crystal, case, method, remark, result
gaseous SiFBr⁺, "doublet, cation of: bromofluorosilylene", ωB97X-D3(BJ), -, Hirshfeld charge on the Si atom 0.82 e; Hirshfeld charge on the F atom -0.08 e; Hirshfeld charge on the Br atom 0.26 e; Hirshfeld spin population on the Si atom 0.69; Hirshfeld spin population on the F atom 0.08; Hirshfeld spin population on the Br atom 0.23
"Si(001)-(2×1):H (H-capped apart from the reacting sites, first atom dimer-bonded to one As)", "reaction Cl* + H* → HCl(g) (recombinative desorption) at neighbouring atoms of two dimers in one row (Si-Cl and Si-H), H-free As, 2.36 nm² cell", RPBE//r²SCAN+rVV10, not checked against measurements, reaction energy (to the separated products) 2.78 eV
parallel bilayer InSe sliding from the AbbA BccB to the AbbA CaaC configuration, "P⊥ = 1 GPa, sites bottom → top, anions uppercase", optB86b-vdW, not checked against measurements, lattice constant (fixed at the lone layer's) 4.022 Å; change in the electrostatic potential step (vacuum above minus below) 25.4 mV; switchable 2D polarization (half the magnitude of the change in the vertical dipole per area) 0.112 pC/m; 2D elastic constant C11 of one layer 52.7 N/m; 2D elastic constant C12 of one layer 14.4 N/m
amorphous InZnO_x (In/Zn = 1/3), "In atom (bonded to 5 O; 2.85 Å from the defect) at interstitial H (charge +1; as a hydroxyl; nearest metals Zn at 2.4 Å, Zn at 2.5 Å, Zn at 2.6 Å, In at 2.7 Å and Zn at 2.8 Å)", LAK on r²SCAN geometries, "such values missed their lab check, which had only other elements; a learned potential made the glass; includes a lasting rearrangement of the glass", quadrupole coupling C_Q of ¹¹⁵In -241 MHz
"free-standing ZrO₂ slab (parent phase: monoclinic P21/c, orientation: (110), cation layers: 8)", adsorbate-free (1 × 2) surface unit cell, one-shot HSE06 on r²SCAN+rVV10 orbitals and geometries, not checked against measurements, surface energy (mean of both faces) 1.4 J/m2; energy relative to the bulk monoclinic (P21/c) phase 412.2 meV per cation
amorphous InGaO_x (In/Ga = 1/2), "Ga atom (bonded to 5 O; 2.49 Å from the defect) at interstitial H (charge +1; as a hydroxyl; nearest metals Ga at 2.5 Å, Ga at 2.6 Å, In at 2.7 Å, Ga at 2.7 Å and In at 2.9 Å)", HSE06 on r²SCAN geometries, such values missed their lab check; a learned potential made the glass; includes a lasting rearrangement of the glass, quadrupole coupling C_Q of ⁷¹Ga 19.3 MHz
amorphous InGaO_x (In/Ga = 2/1), "Ga atom (bonded to 4 O; 3.94 Å from the defect) at an O vacancy holding two H (charge +2; as one H on metal and a hydroxyl; the missing O was bonded to 3 In and 1 Ga; nearest metals In at 2.1 Å, Ga at 2.1 Å, In at 2.4 Å, In at 2.6 Å and In at 3.3 Å)", LAK on r²SCAN geometries, such values missed their lab check; a learned potential made the glass, quadrupole coupling C_Q of ⁷¹Ga 16.5 MHz
bare a-InGaZnO₄ surface, "surface Zn atom (bonded to 3 O, and to O of the adsorbate; 2.7 Å below the adsorbate-free surface's top heavy atom) beside intact adsorbed H2O2, θ = 0.86 nm⁻²", HSE06 ΔSCF on r²SCAN+rVV10 geometries, "its lab check passed, but had no case like this; one small patch, and a learned potential made the glass; its calibration, in a metal, may not carry over; at best metastable, as a reacted form is lower", "core-level Zn 2p3/2 binding energy (from the vacuum level of the adsorbate-free surface, calibrated to one measured line) 1027.41 eV"
"amorphous mixed oxide of indium, gallium and zinc in the atomic proportions 10:1:1", "O atom (bonded to 4 In; 3.60 Å from the defect) at interstitial H (charge +1; as a hydroxyl; nearest metals In at 2.5 Å, In at 2.6 Å, In at 2.6 Å, In at 2.9 Å and In at 3.1 Å)", r2SCAN, such values missed their lab check; a learned potential made the glass, quadrupole coupling C_Q of ¹⁷O -2.82 MHz; field-gradient asymmetry η 0.73
"(Y, Nb)-codoped t-ZrO₂ (P42/nmc) with dopants on 6.25% and 6.25% of cation sites, respectively", "in-plane lattice fixed to the polar phase's (001) plane at -2% biaxial strain, most stable orientation of this phase, one Zr₂₈Y₂Nb₂O₆₄ special quasirandom structure", r2SCAN, not checked against measurements, shortest edge of the pseudocubic cell 4.979 Å; middle edge of the pseudocubic cell 5.187 Å; longest edge of the pseudocubic cell 5.245 Å
CHCHCHCH on Si-terminated C54-TiSi₂(111), -, rev-vdW-DF2, this method missed its lab check, formation energy (against CH4(g) and H2(g)) 4.20 eV
the reaction Rh(CH2CHCH2)3* + O* → Rh(CH2CHCH2)2(CH2CHCH)* + OH* on Rh(211), -, r²SCAN+rVV10//rev-vdW-DF2, this method puts whole depositions too far uphill; the slab's lower magnetic state isn't used, reaction energy (each species adsorbed separately) -0.78 eV
Hf₀.₅Zr₀.₅O₂ (polar orthorhombic Pca2₁) doped with Ca on 3.12% of the cation sublattice and charge-balanced by vacancies on 1.56% of O sites, "(001) film, +3% epitaxial strain, one Zr₁₆Hf₁₅CaO₆₃ SQS supercell", LDA, not checked against measurements, mean static permittivity (at fixed strain) 26.4; static permittivity normal to the film (at fixed strain) 26.7; mean optical permittivity 5.26; static permittivity along the long axis a (at fixed strain) 22.2; static permittivity along b (at fixed strain) 30.2; static permittivity along the polar axis c (at fixed strain) 26.7
"amorphous mixed oxide of indium, gallium and zinc in the atomic proportions 1:3:2", "Ga atom (bonded to 4 O; 3.80 Å from the defect) at interstitial H (charge -1; as a hydroxyl; nearest metals Ga at 2.4 Å, Zn at 2.6 Å, In at 2.9 Å, Zn at 3.0 Å and Zn at 3.0 Å)", r2SCAN, "such values missed their lab check; a learned potential made the glass; metals trap two of the electrons, and in HSE06 such forms are almost never as stable as charge +1; includes a lasting rearrangement of the glass", quadrupole coupling C_Q of ⁷¹Ga -13.5 MHz; field-gradient asymmetry η 0.19
"amorphous mixed oxide of indium, gallium and zinc in the atomic proportions 4:2:3", "O atom (bonded to 1 In and 3 Zn at 1.98 to 2.16 Å), quenched, defect-free, sample ID 4", HSE06 on r²SCAN geometries, "such values missed their lab check; a learned potential made the glass; the sign means little, as η is near 1", quadrupole coupling C_Q of ¹⁷O 2.39 MHz
H-terminated Si(110) except at the reaction site, "reaction B(CH3)3(g) → B(CH3)2* + CH3* (dissociative adsorption) at two bonded surface atoms (bare Si and bare Si), 1.25 nm² slab cell", r²SCAN+rVV10, -, length of the new B-Si bond in the product 2.06 Å; length of the new C-Si bond in the product 1.89 Å
gaseous CH2CHO⁺, "rearranged, cation of: vinoxy radical", ωB97M-V//ωB97X-D3(BJ), -, ground-state spin multiplicity 1
the gas-phase dissociative electron attachment e⁻ + InH2 → InH + H⁻, -, CCSD(T)//ωB97X-D3(BJ), not checked against measurements, thermochemical threshold energy at 0 K 0.64 eV
BHBr₂ adsorbed on the Mo (111) facet, -, rev-vdW-DF2, this method missed its lab check, "adsorption energy (negative if bound) -2.90 eV; formation energy (against HBr(g), BH3(g) and H2(g)) -4.46 eV"
regular Al-Sn bond near the interface of amorphous Al2O3 on SnO(001), "0.7 Å into the SnO from interface 1, total charge 0, reaction: Al-Sn + H2O → Al-OH + H-Sn", r²SCAN+rVV10 + harmonic transition-state theory, one path at one site in one model; an end point may not be fully relaxed; the reactants have a lower arrangement; only H's modes are counted; no tunnelling; not checked against measurements, "kinetic isotope effect on the forward rate, hydrogen over deuterium (at 125 °C) 4.9; kinetic isotope effect on the forward rate, hydrogen over deuterium (at 400 °C) 2.7"
HCl on bare C-type (bixbyite) Y₂O₃(111), "not dissociated, surface concentration 0.52E14 cm-2", ωB97M-V//r²SCAN+rVV10, "not checked against measurements; at best metastable, as a reacted form is lower in r2SCAN+rVV10", adsorption energy (negative if bound) -0.44 eV
model 4 of a 4H-SiC slab with SiO₂-covered polar surfaces, "C atom (bonded to 1 C at 1.64 Å and 3 Si at 1.92 to 1.94 Å; 2.1 Å from the defect's centre; 1.3 Å into the 4H-SiC from the interface at the Si face (0001) of 4H-SiC) at a C dangling bond (backed by three C, a C on a Si site of the top layer) with added Cl (charge 0; at the interface at the Si face (0001) of 4H-SiC) in a stack", r²SCAN ΔSCF on HSE06 geometries, atoms' shifts narrowly missed their lab check; one small model of the interface, core-level C 1s binding-energy shift (relative to the same atom without the defect) 0.16 eV
Al/Ni-terminated NiAl(110) with one Ni atom 2.1 Å below the surface replaced by Ti, -, rev-vdW-DF2, -, height of Ti above the clean surface's top atoms -1.81 Å; displacement of Ti from the lattice site 0.34 Å; distance from Ti to the nearest Ni 2.50 Å; distance from Ti to the nearest Al 2.63 Å; Bader charge of Ti 0.90 e; largest displacement of a host atom 0.40 Å
monoclinic HfO₂, "arsenic dopant on an oxygen site (AsO), O site with 3 Hf ligands, mean bond length 2.08 Å, net spin moment 0 μB when the charge is +5 and 1 μB when it is +4, metastable geometry at charge +4", r2SCAN, it has rearranged away from the named sites; one charge is never the lowest (negative U); the host also self-traps holes; such energies were too low in their lab check, vertical photoionization energy (hole release from charge +5) 2.98 eV